DFT results

HfTa2Si3C6 (space group P3m1) by PET-OMAD-S (machine-learned potential) → min. optical phonon freq. at Γ (imag. as negative) 38.83 1/cm